| Formula | Space group | System | Method | Remark | Result | measured |
|---|---|---|---|---|---|---|
| chalcopyrite SnMgP₂ | - | - | DFT-HSE06 | - | largest principal value of the lattice thermal conductivity tensor at 300 K (HSE06, phonon BTE) 22.43 W/m-K | - |
| PtCuO₂ | Pmna, no. 53 | temperature: 300 | DFT-HSE06 | without scattering by spins | largest principal value of the lattice thermal conductivity tensor at 300 K (HSE06, phonon BTE) 71.62 W/m-K; average isotopically pure lattice thermal conductivity at 300 K (BTE, HSE06) 68.22 W/m-K; aa component of the lattice thermal conductivity tensor at 300 K (phonon Boltzmann equation, DFT-HSE06) 71.32 W/m-K; lattice thermal conductivity along the b axis at 300 K from the Boltzmann transport equation with HSE06 56.35 W/m-K; lattice thermal cond. κ_latt ∥ c (T = 300 K, HSE06, Boltzmann eq.) 71.62 W/m-K | - |
| YGdH₂O₂ | P4̄m2, no. 115 | temperature: 300 | DFT-HSE06 | without scattering by spins | largest principal value of the lattice thermal conductivity tensor at 300 K (HSE06, phonon BTE) 22.94 W/m-K; average isotopically pure lattice thermal conductivity at 300 K (BTE, HSE06) 22.20 W/m-K; aa component of the lattice thermal conductivity tensor at 300 K (phonon Boltzmann equation, DFT-HSE06) 22.94 W/m-K; lattice thermal conductivity along the b axis at 300 K from the Boltzmann transport equation with HSE06 22.94 W/m-K; lattice thermal cond. κ_latt ∥ c (T = 300 K, HSE06, Boltzmann eq.) 20.03 W/m-K | - |
| InSnTaO6 | P42nm | temperature: 300 | DFT-HSE06 | - | largest principal value of the lattice thermal conductivity tensor at 300 K (HSE06, phonon BTE) 16.88 W/m-K; average isotopically pure lattice thermal conductivity at 300 K (BTE, HSE06) 16.53 W/m-K; relative contribution of four-phonon processes to the scattering of heat-carrying modes at 300 K, from the Boltzmann transport equation with HSE06 4.0 %; κ-weighted median phonon MFP (HSE06, BTE, 300 K) 62.5 nm; aa component of the lattice thermal conductivity tensor at 300 K (phonon Boltzmann equation, DFT-HSE06) 16.10 W/m-K; lattice thermal conductivity along the b axis at 300 K from the Boltzmann transport equation with HSE06 16.10 W/m-K | - |
| Ti₂GeO₆ | Pbcn, no. 60 | temperature: 300 | DFT-HSE06 | - | largest principal value of the lattice thermal conductivity tensor at 300 K (HSE06, phonon BTE) 8.24 W/m-K; average isotopically pure lattice thermal conductivity at 300 K (BTE, HSE06) 7.17 W/m-K; relative contribution of four-phonon processes to the scattering of heat-carrying modes at 300 K, from the Boltzmann transport equation with HSE06 6.3 %; κ-weighted median phonon MFP (HSE06, BTE, 300 K) 47.4 nm; aa component of the lattice thermal conductivity tensor at 300 K (phonon Boltzmann equation, DFT-HSE06) 6.76 W/m-K; lattice thermal conductivity along the b axis at 300 K from the Boltzmann transport equation with HSE06 6.25 W/m-K | - |
| ordered Ga₀.₂Al₀.₈As | P2₁, no. 4 | temperature: 300 | DFT-HSE06 | - | largest principal value of the lattice thermal conductivity tensor at 300 K (HSE06, phonon BTE) 41.09 W/m-K; average isotopically pure lattice thermal conductivity at 300 K (BTE, HSE06) 38.53 W/m-K; relative contribution of four-phonon processes to the scattering of heat-carrying modes at 300 K, from the Boltzmann transport equation with HSE06 10.0 %; κ-weighted median phonon MFP (HSE06, BTE, 300 K) 412.7 nm; aa component of the lattice thermal conductivity tensor at 300 K (phonon Boltzmann equation, DFT-HSE06) 36.90 W/m-K; lattice thermal conductivity along the b axis at 300 K from the Boltzmann transport equation with HSE06 41.09 W/m-K | - |
| zincblende aluminum nitride | - | temperature: 300 | DFT-HSE06 | - | largest principal value of the lattice thermal conductivity tensor at 300 K (HSE06, phonon BTE) 313.58 W/m-K; average isotopically pure lattice thermal conductivity at 300 K (BTE, HSE06) 313.91 W/m-K; relative contribution of four-phonon processes to the scattering of heat-carrying modes at 300 K, from the Boltzmann transport equation with HSE06 2.0 %; κ-weighted median phonon MFP (HSE06, BTE, 300 K) 168.1 nm; aa component of the lattice thermal conductivity tensor at 300 K (phonon Boltzmann equation, DFT-HSE06) 313.58 W/m-K; lattice thermal conductivity along the b axis at 300 K from the Boltzmann transport equation with HSE06 313.58 W/m-K | AlN (phase not stated): thermal conductivity 185 W/(m K) (ceramic, sintered with 5% YF3, yttrium aluminate second phase) |
| Te₃O₈ | C2, no. 5 | temperature: 300 | DFT-HSE06 | - | largest principal value of the lattice thermal conductivity tensor at 300 K (HSE06, phonon BTE) 10.28 W/m-K; average isotopically pure lattice thermal conductivity at 300 K (BTE, HSE06) 8.15 W/m-K; relative contribution of four-phonon processes to the scattering of heat-carrying modes at 300 K, from the Boltzmann transport equation with HSE06 9.1 %; κ-weighted median phonon MFP (HSE06, BTE, 300 K) 44.1 nm; aa component of the lattice thermal conductivity tensor at 300 K (phonon Boltzmann equation, DFT-HSE06) 4.25 W/m-K; lattice thermal conductivity along the b axis at 300 K from the Boltzmann transport equation with HSE06 9.67 W/m-K | - |